According to RPBE + defect scattering theory, Mg on Al's site in Al3Sc [Pm-3m] (remark: not checked against measurements) has a dilute-limit defect resistivity per at.% of 1.79 μΩ cm per at.%.